With r²SCAN, we obtain for orthorhombic Li₂GeSiS₄ (#31) a Si–S nearest-neighbor distance of 2.11 angstrom, a Ge–S nearest-neighbor distance of 2.38 angstrom and a Li–S nearest-neighbor distance of 2.46 angstrom.
With r2SCAN+rVV10, we obtain for hexagonal Ba₂Sr₃Bi₃ (#193) a Sr–Bi nearest-neighbor distance of 3.35 angstrom and a Ba–Bi nearest-neighbor distance of 3.63 angstrom.
Calculations on monoclinic Na(CH₄ON₂)Cl·H₂O (#5) with r2SCAN+rVV10 yield an elastic stiffness C11 of 46.0 GPa, an elastic stiffness C12 of 14.6 GPa, an elastic stiffness C13 of 12.7 GPa, an elastic stiffness C22 of 27.6 GPa, an elastic stiffness C23 of 14.5 GPa and an elastic stiffness C33 of 31.2 GPa.
With r2SCAN+rVV10, we obtain for monoclinic Os₂OBr₈ (#12) a volume of 28.4 Å³/atom.
With r²SCAN, we obtain for Ni3RhIr2 (Fddd) a magnetization of 0.092 T and a spin polarisation P(EF) of 3 %.
With r2SCAN+rVV10, we obtain for Li2HgGa2I6 (P-1) a volume of 35.2 Å³/atom.
With r2SCAN+rVV10, we obtain for triclinic C₅H₈O₃S (#2) a C–H nearest-neighbor distance of 1.09 angstrom, a C–O nearest-neighbor distance of 1.21 angstrom and an O–S nearest-neighbor distance of 1.45 angstrom.
With r2SCAN+rVV10, we obtain for Po2Se3 (C2/m) a bandwidth of hyperbolic dispersion of 0.77 eV and an absorptive part ε2 of the interband dielectric function averaged from 800 to 2500 nm of 28.
With r²SCAN, we obtain for orthorhombic BaCa₁₀Mg₂ (#69) a ρλ along the worst axis of 25.8 ×10⁻¹⁶ Ω m².
Calculations on tetragonal Ba₂MgAu₄Si₃ (#115) with r²SCAN yield a formation energy of -0.54 eV/atom.
With r2SCAN+rVV10, we obtain for KIrCl6 (F-43m) a mean K Bader volume of 20.6 Å³, a mean Ir Bader volume of 13.4 Å³ and a mean Cl Bader volume of 28.6 Å³.
With r2SCAN+rVV10, we obtain for Tl3TbBi2Se6 (C2/m) an energy separation between the two highest valence bands of 0.76 eV.
With r²SCAN, we obtain for cubic Sr₄Rh₇P₆ (#229) a volume of 17.8 Å³/atom.
Calculations on orthorhombic BaSrMgSbAs (#36) with r2SCAN+rVV10 yield a magnitude of the Sr quadrupole coupling constant of 39.0 MHz, a maximum strontium nuclear quadrupole resonance (NQR) frequency of 6.46 MHz, a principal EFG component Vzz at the Mg site of 0.71 ×10²¹ V/m², an EFG asymmetry (Mg) of 0.97, a magnitude of the Mg quadrupole coupling constant of 3.41 MHz and a maximum magnesium nuclear quadrupole resonance (NQR) frequency of 0.908 MHz.
Calculations on monoclinic copper(II) hexafluorotitanate (#15) with HSE yield a calculated Eg of 4.60 eV.
With r²SCAN, we obtain for Cs2YCd3F12 (R-3m) an unscreened Drude ħω_p of 1.12 eV, a smallest principal value of unscreened ħω_p of 0.15 eV, a lowest-energy plasmon of 1.09 eV, a photon-energy span of the clear window above the plasmon of 0.52 eV, a solar absorptivity of the opaque material of 88 % and a VLT (10 nm film) of 96 %.
With r²SCAN, we obtain for trigonal AgPtIO₆ (#163) a calculated Eg of 1.14 eV.
Calculations on trigonal Cs₂NaRhBr₆ (#164) with r2SCAN+rVV10 yield a volume of 32.1 Å³/atom.
Calculations on orthorhombic Sc₃Pd₂Zn₉ (#71) with r²SCAN yield a formation energy of -0.44 eV/atom.
Calculations on tetragonal SrAg₂As₂ (#129) with r²SCAN yield an average QTAIM charge of Sr of 1.47 e, an average QTAIM charge of Ag of -0.08 e and an average QTAIM charge of As of -0.65 e.
Calculations on cubic BaSrCrSnO₆ (#216) with r2SCAN+U yield a pressure coefficient of the band gap dE_g/dP of 5.5 meV/GPa, a calculated dE_g/d ln V of -0.94 eV, a calculated derivative of the smallest direct gap with respect to ln V of -1.06 eV, a logarithmic derivative of the magnetic moment with respect to volume of 0.64 and a B of 172 GPa.
Calculations on monoclinic SrZrGeO₅ (#15) with r²SCAN yield a mh* (∥ c) of 0.38 mₑ and a hole effective mass along the b axis of 50 mₑ.
With r2SCAN+rVV10, we obtain for monoclinic CaAuScTe₃ (#11) an average QTAIM charge of Ca of 1.47 e, an average QTAIM charge of Au of -0.39 e, an average QTAIM charge of Sc of 1.69 e and an average QTAIM charge of Te of -0.93 e.
Calculations on orthorhombic KAuTe (#51) with r2SCAN+rVV10 yield a K 3p orbital occupancy per atom of 6.0, a centroid of the occupied K 3p PDOS (E_VBM = 0) of -14.43 eV, an Au 5d orbital occupancy per atom of 9.8, a centroid of the occupied Au 5d PDOS (E_VBM = 0) of -4.10 eV, a Te 5s orbital occupancy per atom of 1.8 and a centroid of the occupied Te 5s PDOS (E_VBM = 0) of -11.10 eV.
Calculations on triclinic CuP₁₀ (#2) with r2SCAN+rVV10 yield a calculated derivative of the smallest direct gap with respect to ln V of 1.88 eV and a B of 20.2 GPa.
With r²SCAN, we obtain for Sc5Mg2Pd2Pt (P4/mbm) a calculated Eg of 0.00 eV.
Calculations on Sc3Zn4Ga4 (Immm) with r²SCAN yield an elastic stiffness C44 of 41.6 GPa, an elastic stiffness C55 of 72.7 GPa and an elastic stiffness C66 of 68.9 GPa.
With r²SCAN, we obtain for cubic neodymium aluminate a B/G of 1.42, a speed of sound (longitudinal) of 7.84 km/s, a transverse elastic wave velocity vt of 4.72 km/s, a mean sound velocity vm of 5.22 km/s, a Debye temperature θD of 709 K and a κL,min of 2.0 W m⁻¹ K⁻¹.
With r2SCAN+rVV10, we obtain for C16H14BrNO2S2 (P-1) an average QTAIM charge of C of 0.14 e, an average QTAIM charge of H of 0.07 e, an average QTAIM charge of O of -1.15 e, an average QTAIM charge of N of -1.29 e, an average QTAIM charge of S of 0.19 e and an average QTAIM charge of Br of -0.08 e.
With r2SCAN+U, we obtain for monoclinic MnAlO(PO₄) (#14) an electron effective mass m* of 0.53 mₑ.
With r²SCAN, we obtain for CaRh2Al10 (Cmcm) a mean Ca Bader volume of 13.3 Å³, a mean Rh Bader volume of 34.9 Å³ and a mean Al Bader volume of 12.7 Å³.
Calculations on orthorhombic Cd₂PaNpO₈ (#65) with r²SCAN yield a mean Cd Bader volume of 14.4 Å³, a mean Pa Bader volume of 16.6 Å³, a mean Np Bader volume of 13.6 Å³ and a mean O Bader volume of 14.2 Å³.